First-principles data

| Compound | Space group | System | Theory | Remark | ΔEf [eV] |
|---|---|---|---|---|---|
| Ga3InP3As | R3m | neutral As-on-In antisite (As_In), 32-atom cell, from the pure elements | r²SCAN+rVV10 | - | 1.63 |
| HfTiZn2 | Fm-3m | neutral Zn vacancy, 32-atom cell, from the pure elements | DFT-r2SCAN | - | 1.97 |
| Ni3Pd4VGe4 | Amm2 | neutral Pd monovacancy (v_Pd) (next to 5 Ge, 3 Ni, 4 Pd and 1 V), 36-atom cell, from the pure elements | MACE-MPA-0 (machine-learned potential) | - | 1.30 |
| GaZn2AuBa | I4mm | neutral Au monovacancy (V_Au), 25-atom cell, from the pure elements | DFT-HSE06 | doubtful: it includes the strain energy of another functional's geometry | 1.57 |
| PtCa2Ge2 | C2/m | neutral Pt monovacancy (V_Pt), 30-atom cell, from the pure elements | r²SCAN+SOC | doubtful: it includes the strain energy of another functional's geometry | 2.42 |
| CaLa3Pt2 | Pmc21 | neutral La vacancy (site 1 of 3), 24-atom cell, from the pure elements | MACE-MPA-0 (machine-learned potential) | - | 1.49 |
| NbSc2Ba3O9 | P-3m1 | neutral Ba monovacancy (V_Ba) (site 1 of 2), 30-atom cell, from the pure elements | AM05 | doubtful: it includes the strain energy of another functional's geometry | 8.94 |
| AgCN4H4 | P-1 | neutral N-on-Ag antisite, 40-atom cell, from the pure elements | SevenNet-0+D3(BJ) (machine-learned potential) | - | 3.02 |
| La2Ir3NiP4 | P-4m2 | neutral P-on-Ni antisite, 40-atom cell, from the pure elements | PET-OMat-S (machine-learned potential) | - | 0.60 |
| In3BiSb2Te9 | P1 | neutral Bi-on-In antisite (Bi_In) (site 3 of 3), 30-atom cell, from the pure elements | r²SCAN+D3(BJ) | - | 0.37 |
| MgZr3Pt2PdAl2 | Cm | neutral Al-on-Pt antisite, 27-atom cell, from the pure elements | TM | doubtful: it includes the strain energy of another functional's geometry | 1.43 |
| ZnIr5Mg2B2 | P4/mbm | neutral B-on-Mg antisite (B_Mg), 40-atom cell, from the pure elements | DFT-HSE06 | doubtful: it includes the strain energy of another functional's geometry | 3.29 |
| W4VTiN6 | Pm | neutral C interstitial (C_i), 24-atom cell, from the pure elements | DFT (LDA) | doubtful: it includes the strain energy of another functional's geometry | 5.07 |
| Na2K2SSe | P4mm | neutral K monovacancy (V_K) (13-fold site), 24-atom cell, from the pure elements | DFT-r2SCAN | - | 3.28 |
| RaB2PbO6 | R-3 | neutral Cu interstitial (Cu_i), 30-atom cell, from the pure elements | SOGGA | doubtful: it includes the strain energy of another functional's geometry | 1.45 |
| Cd2La2PSbO2 | P4mm | neutral La monovacancy (V_La) (site 1 of 2), 32-atom cell, from the pure elements | r²SCAN+D4 | doubtful: it includes the strain energy of another functional's geometry | 7.35 |
| TlBa2PCl2 | P-6m2 | neutral Tl-on-Ba antisite (Tl_Ba), 24-atom cell, from the pure elements | DFT-r2SCAN | - | 2.21 |
| AlInSc4N6 | P2/m | neutral Sc monovacancy (V_Sc) (site 1 of 2), 24-atom cell, from the pure elements | DFT-HSE06 | doubtful: it includes the strain energy of another functional's geometry | 10.89 |
| Ru5Rh | C2/m | neutral Ru vacancy (site 5 of 5), 36-atom cell, Rh-rich | PET-OMat-S (machine-learned potential) | - | 2.88 |
| CaCs2Se2 | C2/c | neutral Ca monovacancy (V_Ca), 30-atom cell, from the pure elements | MACE-MPA-0 (machine-learned potential) | - | 3.31 |
| BiRb3F6 | R3 | neutral Rb monovacancy (V_Rb) (site 1 of 3), 30-atom cell, from the pure elements | DFT-r2SCAN | - | 4.79 |
| PdY4S2 | Cmcm | neutral C interstitial (C_i), 28-atom cell, from the pure elements | DFT-PBEsol | doubtful: it relaxed to a cell whose proportions differ from the given one's by over 8% | 0.22 |
| ZrHfC2 | P-3m1 | neutral C monovacancy (V_C) (next to 6 Zr), 36-atom cell, from the pure elements | PET-OMat-S (machine-learned potential) | - | 0.96 |
| AlIn6Sb7 | Imm2 | neutral In monovacancy (V_In) (site 3 of 3), 28-atom cell, from the pure elements | r²SCAN+SOC | doubtful: it includes the strain energy of another functional's geometry | 2.80 |